Computed values

Formula; System; Functional; Remark; Core-level C 1s binding energy (from the vacuum level of the adsorbate-free surface, calibrated to one measured line) [eV]
a-SiO2 (4.1 OH/nm²); "C atom (in a molecule with no bond to the surface; bonded to 2 H, N and C) of intact adsorbed (3-aminopropyl)triethoxysilane, coverage = 0.69/nm2"; HSE06 ΔSCF on r²SCAN+rVV10 geometries; "its lab check passed, but had no case like this; one small patch, and a learned potential made the glass; the surface is metastable, as it has a lower form"; 291.43